ZnLiPSe4 (#82) by r²SCAN+rVV10 -> mean atomic volume 24.3 A^3/atom